Computed values

HfO2 [Pca21], Y on Hf's site next to Y on Hf's site, in its lowest form at each charge by HSE06 hybrid DFT (remark: the pair may not be bound; its two charges lie on unlike sites or axes; not checked against measurements) → defect level E(0/-2) − E_v, hydrostatic strain with ΔV/V₀ = -1.5% 0.791 eV, defect level E(0/-2) − E_v, hydrostatic strain with ΔV/V₀ = +1.5% 0.859 eV, (0/-2) charge transition level above the VBM at -2% biaxial strain in the (001) plane 0.760 eV, (0/-2) charge transition level above the VBM at +2% biaxial strain in the (001) plane 0.881 eV, Fermi level above E_V at which the stable charge state changes between 0 and -2, at -1% strain under uniaxial stress along [100] 0.811 eV, Fermi level above E_V at which the stable charge state changes between 0 and -2, at +1% strain under uniaxial stress along [100] 0.837 eV
alpha-Al2O3, (Cl_{O} + N_{O}) complex, most stable configuration of each charge state by HSE06 hybrid DFT (remark: the supercell may bias an open shell's anisotropy; not checked against measurements) → defect level E(+2/+1) − E_v, hydrostatic strain with ΔV/V₀ = -1.5% 1.112 eV, defect level E(+2/+1) − E_v, hydrostatic strain with ΔV/V₀ = +1.5% 1.152 eV, (+2/+1) charge transition level above the VBM at -2% biaxial strain in the (001) plane 0.958 eV, (+2/+1) charge transition level above the VBM at +2% biaxial strain in the (001) plane 1.098 eV, (+2/+1) charge transition level above the VBM at -1% strain under uniaxial stress along [100], most favorable defect orientation 1.117 eV, (+2/+1) charge transition level above the VBM at +1% strain under uniaxial stress along [100], most favorable defect orientation 1.143 eV
wurtzite AlN [P63mc], (Li_{Al} + Y_{Al}) complex, most stable configuration of each charge state by HSE06 hybrid DFT (remark: not checked against measurements) → defect level E(-1/-2) − E_v, hydrostatic strain with ΔV/V₀ = -1.5% 1.943 eV, defect level E(-1/-2) − E_v, hydrostatic strain with ΔV/V₀ = +1.5% 1.885 eV, (-1/-2) charge transition level above the VBM at -2% biaxial strain in the (001) plane 2.134 eV, (-1/-2) charge transition level above the VBM at +2% biaxial strain in the (001) plane 1.715 eV, (-1/-2) charge transition level above the VBM at -1% strain under uniaxial stress along [100], most favorable defect orientation 1.959 eV, (-1/-2) charge transition level above the VBM at +1% strain under uniaxial stress along [100], most favorable defect orientation 1.871 eV
beta-Ga2O3 [C2/m], C on O's site next to Hf on Ga's site, in its lowest form at each charge by HSE06 hybrid DFT (remark: the pair may not be bound; its two charges lie on unlike sites or axes; not checked against measurements) → defect level E(+1/-1) − E_v, hydrostatic strain with ΔV/V₀ = -1.5% 3.269 eV, defect level E(+1/-1) − E_v, hydrostatic strain with ΔV/V₀ = +1.5% 3.169 eV, (+1/-1) charge transition level above the VBM at -2% biaxial strain in the (001) plane 3.140 eV, (+1/-1) charge transition level above the VBM at +2% biaxial strain in the (001) plane 3.182 eV, Fermi level above E_V at which the stable charge state changes between +1 and -1, at -1% strain under uniaxial stress along [100] 3.187 eV, Fermi level above E_V at which the stable charge state changes between +1 and -1, at +1% strain under uniaxial stress along [100] 3.247 eV
zinc blende GaP, As_{Ga} center, most stable configuration of each charge state by HSE06 hybrid DFT (remark: the same atoms are lower as another defect; not checked against measurements) → defect level E(+2/+1) − E_v, hydrostatic strain with ΔV/V₀ = -1.5% 0.793 eV, defect level E(+2/+1) − E_v, hydrostatic strain with ΔV/V₀ = +1.5% 0.761 eV, (+2/+1) charge transition level above the VBM at -2% biaxial strain in the (001) plane 0.712 eV, (+2/+1) charge transition level above the VBM at +2% biaxial strain in the (001) plane 0.609 eV, Fermi level above E_V at which the stable charge state changes between +2 and +1, at -1% strain under uniaxial stress along [110] 0.717 eV, Fermi level above E_V at which the stable charge state changes between +2 and +1, at +1% strain under uniaxial stress along [110] 0.729 eV
cubic Y2O3 [Ia-3], Si on Y's site next to Zr on Y's site, in its lowest form at each charge by HSE06 hybrid DFT (remark: the supercell may bias an open shell's anisotropy; its two charges lie on unlike sites or axes; not checked against measurements) → defect level E(0/-1) − E_v, hydrostatic strain with ΔV/V₀ = -1.5% 5.240 eV, defect level E(0/-1) − E_v, hydrostatic strain with ΔV/V₀ = +1.5% 4.995 eV, charge transition level ε(0/-1) relative to the VBM at -2% biaxial strain in the (001) plane, most favorable defect orientation 5.184 eV, charge transition level ε(0/-1) relative to the VBM at +2% biaxial strain in the (001) plane, most favorable defect orientation 4.874 eV, (0/-1) charge transition level above the VBM at -1% strain under uniaxial stress along [110], most favorable defect orientation 5.143 eV, (0/-1) charge transition level above the VBM at +1% strain under uniaxial stress along [110], most favorable defect orientation 5.111 eV
Si-I, (Se_{Si} + Zn_{Si}) complex, most stable configuration of each charge state by HSE06 hybrid DFT → defect level E(+1/0) − E_v, hydrostatic strain with ΔV/V₀ = -1.5% 0.029 eV, defect level E(+1/0) − E_v, hydrostatic strain with ΔV/V₀ = +1.5% 0.049 eV, charge transition level ε(+1/0) relative to the VBM at -2% biaxial strain in the (001) plane, most favorable defect orientation 0.018 eV, (+1/0) charge transition level above the VBM at -1% strain under uniaxial stress along [110], most favorable defect orientation 0.015 eV, (+1/0) charge transition level above the VBM at +1% strain under uniaxial stress along [110], most favorable defect orientation 0.031 eV
monoclinic ZrO2 [P21/c], (N_{O} + Ti_{Zr}) complex, most stable configuration of each charge state by HSE06 hybrid DFT (remark: the supercell may bias an open shell's anisotropy; its two charges lie on unlike sites or axes; not checked against measurements) → defect level E(+2/-1) − E_v, hydrostatic strain with ΔV/V₀ = -1.5% 2.023 eV, (+2/-1) charge transition level above the VBM at -2% biaxial strain in the (001) plane 2.117 eV, Fermi level above E_V at which the stable charge state changes between +2 and -1, at -1% strain under uniaxial stress along [100] 2.047 eV, Fermi level above E_V at which the stable charge state changes between +2 and -1, at +1% strain under uniaxial stress along [100] 2.005 eV
zircon-type HfSiO4, (F_{O} + Ti_{Hf}) complex, most stable configuration of each charge state by HSE06 hybrid DFT (remark: the supercell may bias an open shell's anisotropy; not checked against measurements) → defect level E(+1/0) − E_v, hydrostatic strain with ΔV/V₀ = -1.5% 3.345 eV, defect level E(+1/0) − E_v, hydrostatic strain with ΔV/V₀ = +1.5% 3.133 eV, (+1/0) charge transition level above the VBM at -2% biaxial strain in the (001) plane 3.490 eV, (+1/0) charge transition level above the VBM at +2% biaxial strain in the (001) plane 3.006 eV, (+1/0) charge transition level above the VBM at -1% strain under uniaxial stress along [100], most favorable defect orientation 3.291 eV, (+1/0) charge transition level above the VBM at +1% strain under uniaxial stress along [100], most favorable defect orientation 3.176 eV
4H-SiC [P63mc], (C_{i} + F_{i}) complex, most stable configuration of each charge state by HSE06 hybrid DFT (remark: the spin is unsure; not checked against measurements) → defect level E(-1/-2) − E_v, hydrostatic strain with ΔV/V₀ = -1.5% 2.620 eV, defect level E(-1/-2) − E_v, hydrostatic strain with ΔV/V₀ = +1.5% 2.595 eV, (-1/-2) charge transition level above the VBM at -2% biaxial strain in the (001) plane 2.671 eV, (-1/-2) charge transition level above the VBM at +2% biaxial strain in the (001) plane 2.435 eV, (-1/-2) charge transition level above the VBM at -1% strain under uniaxial stress along [100], most favorable defect orientation 2.572 eV, (-1/-2) charge transition level above the VBM at +1% strain under uniaxial stress along [100], most favorable defect orientation 2.583 eV